Crystal & Space group & Functional & Result \\
\hline
Os$_{2}$Ir$_{3}$ & No. 166 & revTPSS & magnetic moment 0.0 μB per atom \\
SbOF$_{2}$ & No. 2 & HSE06+D3 & atomic volume 15 Å³/atom \\